SrMoWS6 in C2 by r2SCAN -> energy of mixing from SrW2S6 and SrMo2S6 in the C2/m structure -1.927 meV/atom